{"compound": "CeOsSi3", "space_group": "I4mm", "method": "DFT (r2SCAN)", "Vzz(Os) [×10²¹ V/m²]": -11.2, "η of the EFG at Os": 0.00, "unsigned quadrupole coupling constant (QCC) of Os [MHz]": 233, "highest Os NQR frequency [MHz]": 116}
{"compound": "C15H17AuBrN5", "space_group": "P-1", "method": "r2SCAN+rVV10", "Vzz(Au) [×10²¹ V/m²]": -102, "η of the EFG at Au": 0.06, "unsigned quadrupole coupling constant (QCC) of Au [MHz]": 1346, "highest Au NQR frequency [MHz]": 674}
{"compound": "AuAlS2", "space_group": "Cc, monoclinic", "system": "197Au Mössbauer spectrum", "method": "DFT (r2SCAN)", "Au Mössbauer ΔEQ [mm/s]": -4.96, "Vzz(Au) [×10²¹ V/m²]": -45.7, "η of the EFG at Au": 0.37}
{"compound": "AgAuF7", "space_group": "Pnma", "system": "197Au Mössbauer spectrum", "method": "DFT (r2SCAN)", "Au Mössbauer ΔEQ [mm/s]": -0.61, "Vzz(Au) [×10²¹ V/m²]": -5.58, "η of the EFG at Au": 0.40}
{"compound": "Ir4Si5", "space_group": "P21/m", "system": "holes", "method": "r2SCAN+SOC", "remark": "The undoped crystal's own electrons and holes change the coefficient by 10 μV/K or more up to 10²¹ per cm³ at 300 K, up to 10²¹ at 600 K and up to 10²¹ at 900 K, and the second set's often at heavier doping and lower temperature too. Those values, of which some even have their sign reversed, hang on the overlap, and on giving electrons and holes the same relaxation time. HSE06 gives these bands no gap", "S at carrier concentration 1e+18 cm⁻³ and T = 900 K [uV/K]": -3, "S at carrier concentration 1e+19 cm⁻³ and T = 900 K [uV/K]": -3, "S at carrier concentration 1e+21 cm⁻³ and T = 900 K [uV/K]": -5}
{"compound": "Ti2CrNi", "space_group": "P4/mmm, tetragonal", "method": "r2SCAN+SOC", "MAE per unit volume [MJ/m³]": -0.062, "MAE [meV per magnetic atom]": -0.021}
{"compound": "Ba3ZnIn", "space_group": "P21/c, monoclinic", "method": "DFT (r2SCAN)", "unsigned quadrupole coupling constant (QCC) of In [MHz]": 107, "highest In NQR frequency [MHz]": 16.3}
{"compound": "CuInUSe3", "space_group": "Cmcm, orthorhombic", "method": "r2SCAN+rVV10", "Bader volume averaged over Cu sites [Å³]": 14.1, "Bader volume averaged over In sites [Å³]": 27.8, "Bader volume averaged over U sites [Å³]": 20.3, "Bader volume averaged over Se sites [Å³]": 30.3}
{"compound": "RhPd3", "space_group": "I4/mmm, tetragonal", "method": "r2SCAN+SOC", "orbital moment μL of Rh for spins parallel to the c axis [μ_B]": 0.115, "rhodium orbital moment m_orb for S ∥ a [μ_B]": 0.110}
{"compound": "Ti2Pd3Pt3", "space_group": "P63/mmc, hexagonal", "method": "DFT (r2SCAN)", "Vzz(Pt) [×10²¹ V/m²]": 9.15, "η of the EFG at Pt": 0.22}
{"compound": "ZB InAs", "system": "Bi_In", "method": "DD-RSH-CAM", "remark": "further charges may be stable", "zero-phonon energy for electron capture at a centre of charge +2 [eV]": 0.30, "reorganisation energy λ for electron capture by a centre of charge +2 [eV]": 0.16, "⟨ħω⟩ (e⁻ capture, initial q = +2) [meV]": 22, "Huang–Rhys factor (lower bound) for electron capture in the +2 charge state": 7.0, "classical CC-diagram barrier to nonradiative electron trapping by a defect of charge +2 [eV]": 0.03}
{"compound": "BiGaSe3", "space_group": "Ama2", "method": "r2SCAN+SOC", "remark": "The undoped crystal's own electrons and holes change the coefficient by 10 μV/K or more up to 10¹⁸ per cm³ at 900 K, and the second set's often at heavier doping and lower temperature too. Those values hang on the gap, and on giving electrons and holes the same relaxation time. r2SCAN usually makes a gap too narrow. HSE06 gives these bands a gap of 1.48 eV", "thermopower S (undoped, a direction, 600 K) [uV/K]": -146}
{"compound": "Rb2AuInI6", "space_group": "P1, triclinic", "system": "197Au Mössbauer spectrum", "method": "r2SCAN+rVV10", "Au Mössbauer ΔEQ [mm/s]": -4.39, "Vzz(Au) [×10²¹ V/m²]": -41.3, "η of the EFG at Au": 0.04}
{"compound": "Ca2N2At", "space_group": "C2/c, monoclinic", "method": "r2SCAN shifted to the HSE06 gap", "coefficient of direct absorption for 589 nm light [per μm]": 28}
{"compound": "aluminum (111) on berlinite-type aluminum phosphate (10−12)", "method": "r2SCAN+rVV10", "metal–substrate distance [Å]": 2.20}
{"compound": "MnCoPt6", "space_group": "C2/m, monoclinic", "method": "DFT (r2SCAN)", "η of the EFG at Mn": 0.08}
{"compound": "Cu3POSe3", "space_group": "Cm, monoclinic", "method": "DFT (r2SCAN)", "Cu a-axis RMS displacement at 298 K [Å]": 0.141, "r.m.s. amplitude of vibration of copper parallel to the b axis at 298 K [Å]": 0.155, "root-mean-square displacement of copper along the c axis at 298 K [Å]": 0.136, "P a-axis RMS displacement at 298 K [Å]": 0.094, "r.m.s. amplitude of vibration of phosphorus parallel to the b axis at 298 K [Å]": 0.088, "root-mean-square displacement of phosphorus along the c axis at 298 K [Å]": 0.085}
{"compound": "Rh12IrPt3", "space_group": "P4/mmm, tetragonal", "system": "193Ir Mössbauer spectrum", "method": "DFT (r2SCAN)", "Ir Mössbauer ΔEQ [mm/s]": -0.30, "Vzz(Ir) [×10²¹ V/m²]": -1.97, "η of the EFG at Ir": 0.00}
{"compound": "IrAuSn2", "space_group": "P-3m1, trigonal", "system": "197Au Mössbauer spectrum", "method": "DFT (r2SCAN)", "Au Mössbauer ΔEQ [mm/s]": -3.23, "Vzz(Au) [×10²¹ V/m²]": -30.4, "η of the EFG at Au": 0.00}
{"compound": "Cs2IrF7", "space_group": "C2/c", "method": "DFT (r2SCAN)", "unsigned quadrupole coupling constant (QCC) of Ir [MHz]": 1396, "highest Ir NQR frequency [MHz]": 699}
{"compound": "V12FeGe3", "space_group": "Pmmm", "method": "r2SCAN+SOC", "Fe orbital magnetic moment (spin quantization axis along b) [μ_B]": 0.031, "iron orbital moment m_orb for S ∥ a [μ_B]": 0.032}
{"compound": "Nb7Mn6", "space_group": "R-3m, rhombohedral", "method": "DFT (r2SCAN)", "E_above_hull [meV per atom]": 27}
{"compound": "Zr4Mn3Rh", "space_group": "Pmmm, orthorhombic", "method": "DFT (r2SCAN)", "TC [K]": 816, "mean-field estimate of the ordering temperature [K]": 1190, "paramagnetic Curie temperature θp [K]": 1170}
{"compound": "Ba2V3O9", "space_group": "P21, monoclinic", "method": "r2SCAN+U", "Ba a-axis RMS displacement at 298 K [Å]": 0.098, "r.m.s. amplitude of vibration of barium parallel to the b axis at 298 K [Å]": 0.116, "root-mean-square displacement of barium along the c axis at 298 K [Å]": 0.095, "V a-axis RMS displacement at 298 K [Å]": 0.090, "r.m.s. amplitude of vibration of vanadium parallel to the b axis at 298 K [Å]": 0.078, "root-mean-square displacement of vanadium along the c axis at 298 K [Å]": 0.081}
{"compound": "NiPt6Sn", "space_group": "P4/mmm, tetragonal", "method": "r2SCAN+SOC", "MAE per unit volume [MJ/m³]": 0.039, "MAE [meV per magnetic atom]": 0.030}
{"compound": "Ca4BiSbS", "space_group": "I4mm", "system": "electrons", "method": "HSE06+SOC", "peak τ-scaled power factor σS²/τ at room temperature under the constraint abs(S) ≥ 100 μV K⁻¹ [×10¹⁰ W/(m K² s)]": 4.0, "peak τ-scaled power factor σS²/τ at 600 K under the constraint abs(S) ≥ 100 μV K⁻¹ [×10¹⁰ W/(m K² s)]": 22}
{"compound": "AuGa4S7", "space_group": "Pmn21, orthorhombic", "system": "197Au Mössbauer spectrum", "method": "r2SCAN+rVV10", "Au Mössbauer ΔEQ [mm/s]": -3.84, "Vzz(Au) [×10²¹ V/m²]": -32.1, "η of the EFG at Au": 0.90}
{"compound": "Na4UPu3S8", "space_group": "R-3m, rhombohedral", "method": "DFT (r2SCAN)", "number of electrons in occupied 6d states per U atom": 2.1, "number of electrons in occupied 5f states per U atom": 3.1, "band center ε_5f − E_VBM of occupied U states [eV]": -0.51, "number of electrons in occupied 6d states per Pu atom": 2.0, "number of electrons in occupied 5f states per Pu atom": 5.4, "band center ε_5f − E_VBM of occupied Pu states [eV]": -1.04}
{"compound": "Ti6IrZn5", "space_group": "Cmmm, orthorhombic", "method": "DFT (r2SCAN)", "Vzz(Ir) [×10²¹ V/m²]": 5.12, "η of the EFG at Ir": 0.87, "unsigned quadrupole coupling constant (QCC) of Ir [MHz]": 101, "highest Ir NQR frequency [MHz]": 56.6}
{"compound": "Ca2IrGa3", "space_group": "R-3m, rhombohedral", "method": "DFT (r2SCAN)", "Vzz(Ir) [×10²¹ V/m²]": 3.14, "η of the EFG at Ir": 0.00}
{"compound": "AgMnSe2", "space_group": "P-3m1", "method": "r2SCAN+SOC", "MAE per unit volume [MJ/m³]": -1.10, "MAE [meV per magnetic atom]": -0.56}
{"compound": "CoN", "space_group": "F-43m, cubic", "method": "DFT (r2SCAN)", "remark": "The state that began with all its spins parallel has moments of quite other sizes, and lies 37 meV per spin above this order in r2SCAN, which is far less than in the model. So its spins don't follow the model, and none of these values can be relied on", "paramagnetic Curie temperature θp [K]": -354}